First-principles data

With r²SCAN+rVV10, we obtain for the Sc4Bi3Te(10-11) surface [P6_3/mmc, #194] a surface energy per unit area of 0.98 J m-2. With r²SCAN+rVV10, we obtain for the Nb3AsTe3(10-10) surface [P6_3/m, #176] a WF of 4.93 eV. Calculations on Sr6ScAl(BO3)6 [R-3, #148] with DFT-r2SCAN yield a bulk modulus of 99 GPa. With DFT-r2SCAN, we obtain for Ce3Au2Sb3 [P63/mmc] a formation energy of -1.14 eV/atom. With r²SCAN+rVV10, we obtain for Th2OsGe [P2_1/m, #11] a ρ of 12.28 g cm⁻³, an energy above the convex hull of competing phases of 9 meV per atom, a cohesive energy per atom of 6.93 eV/atom and a N(EF) of 0.61 per eV per atom. With a search for surface states (r²SCAN+rVV10), we obtain for Cu2CdSnTe3Se [Cm, #8] (remark: a narrow gap among heavy atoms, without spin-orbit coupling) a calculated energy depth to which empty surface states extend into the bandgap of 0.00 eV, a calculated energy by which filled surface states extend into the bandgap of 0.00 eV and a calculated portion of the bandgap spanned by surface states of 0.00 eV. Calculations on a neutral selenium monovacancy (V_Se) in Rb2Pb2Se3 [I2_13, #199] (Se-rich limit) with r²SCAN+rVV10 yield a formation energy E_f of 2.56 eV. Calculations on pyrochlore cadmium pyrotantalate with DFT-HSE06 yield a formation energy of -2.33 eV/atom. With HISS, we obtain for Al2CTe [I-42d, #122] a calculated HISS band gap of 1.72 eV and an offset of the lowest direct gap above the band gap calculated with HISS of 0.00 eV. Calculations on HoMoO4Br [C2/m, #12] with r²SCAN+rVV10 yield a formation energy of -2.67 eV/atom. Calculations on Sc6As2S [P-62m, #189] with DFT-r2SCAN (remark: the magnetic order is undecided) yield a site magnetic moment (max.) of 0.21 Bohr magnetons, a magnetization of 0.00 T, an absolute spin polarisation at the Fermi level of 0.00 % and a ferromagnetic stabilization energy relative to the lowest competing magnetic order of -1 meV per magnetic atom. Calculations on CuV2O6 (copper metavanadate) [P-1, #2] with DFT-HSE06 yield a calculated Eg of 3.32 eV.